Computed values

crystal & system & theory & remark & stable charge with the Fermi level at the VBM of monolayer MoS2 [e] & stable charge with the Fermi level at the CBM of monolayer MoS2 [e] \\
\hline
V_S with NH added near the interface between amorphous HfO₂ and monolayer MoS₂ & distance to interface 1 = 1.5 Å, in 1L-MoS₂ & r2SCAN+rVV10 & one site in one model; shallow levels aren't counted; the passivant doesn't stay bonded at the defect; includes a wider rearrangement of the stack & 2 & 0.00 \\
near-interface V_S, amorphous Al₂O₃ on 1L MoS₂ & distance to interface 1 = 1.5 Å, in 1L-MoS₂ & TASK & one site in one model; shallow levels aren't counted; a broken-symmetry spin state & 0.00 & -1 \\